First-principles data

DD-PBE0 on HSE06 geometries run on zinc-blende GaAs (space group F-43m), O on As's site next to S on As's site, charge +1, spin 1/2, about Cs symmetry, nucleus: As with 4 Ga at 2.45 to 2.46 Å, 6.23 Å from the atom with the most spin, mean of 2 alike (remark: this charge is never the stable one; the isotropic part lacks core polarization) finished: isotropic ⁷⁵As hyperfine coupling a = 39.3 MHz, axial ⁷⁵As hyperfine coupling b (A∥ = a + 2b) = 6.25 MHz